corundum (aluminum(III) oxide), C(O)–N(O) complex, charge +2, spin 1/2, about C1 symmetry, nucleus: Al with 5 O at 1.82 to 2.01 Å and 1 N at 2.25 Å, 3.17 Å from the atom with the most spin; HSE06 hybrid DFT (remark: the isotropic part lacks core polarization); isotropic ²⁷Al hyperfine coupling a 16.4 MHz; axial ²⁷Al hyperfine coupling b (A∥ = a + 2b) 2.53 MHz
wurtzite aluminium nitride, point defect Cl(N), charge -1, spin 1/2, about Cs symmetry, nucleus: Al with 4 N at 1.92 to 2.03 Å, 2.69 Å from the atom with the most spin; DD-PBE0 on HSE06 geometries (remark: the isotropic part lacks core polarization); isotropic ²⁷Al hyperfine coupling a -27.1 MHz; axial ²⁷Al hyperfine coupling b (A∥ = a + 2b) -2.40 MHz